Simulation summary

At the DFT (r2SCAN) level, YMnC2 in Cmcm shows an atomic volume of 12 Å³/atom.
According to DFT (r2SCAN), Ba4UPu3O12 in C2/m has an atomic volume of 17 Å³/atom.
At the DFT (r2SCAN) level, Pt2Pr3 in R-3 shows an atomic volume of 27 Å³/atom.
At the r²SCAN+rVV10 level, Ni2KTe3 in P-3m1 shows an atomic volume of 27 Å³/atom.
According to r²SCAN+rVV10, BiGa2Sr in P2_1/m has an atomic volume of 26 Å³/atom.
According to r²SCAN+U, Co2K4Rb2O5 in P4_2/mnm has an atomic volume of 20 Å³/atom.
According to DFT (r2SCAN), PtRh2Nb in P4/mmm has an atomic volume of 15 Å³/atom.
According to r²SCAN+rVV10, Na2SrBr4 in Imma has an atomic volume of 33 Å³/atom.